Simulation summary

Al4P3N (space group P-43m, cubic)
functional: PBEsol
bulk modulus: 104 GPa

ScHfCuZn (space group P4mm, tetragonal)
functional: PET-OMAD-S (machine-learned potential)
shear modulus (Hill average): 40.85 GPa
Young's modulus (Hill average): 107.7 GPa
elastic constant C11: 127.4 GPa
elastic constant C12: 81.07 GPa
elastic constant C13: 86.00 GPa
elastic constant C33: 129.8 GPa

SnGe2C (space group R3m)
functional: HSEsol
calculated band gap: 0.00 eV

TiPS (space group Immm, orthorhombic)
functional: PBEsol
lowest optical phonon at the zone centre (negative if imaginary): 174.2 cm⁻¹

ordered Cd0.5Hg0.5S (space group Cm, monoclinic)
functional: HSE06
formation energy: -0.52 eV per atom

ordered AlAs0.2Sb0.8 (space group R3m, rhombohedral), at 3 gigapascals
functional: PET-MAD-S 1.6 (machine-learned potential)
volume: 26.8 Å³ per atom

ordered Zn0.4Cd0.6S0.4Te0.6 (space group Imm2, orthorhombic)
functional: r2SCAN
volume: 28.3 Å³ per atom

Sr2CdO3 (space group Immm)
functional: GW (G0W0 from r2SCAN)
calculated band gap: 3.28 eV